DFT results

Q: What does ωB97M-V without VV10//ωB97X-D3(BJ) give for gaseous AlMe(OiPr) (name: isopropoxo(methyl)aluminium)?
A: The net dipole moment is 0.58 D.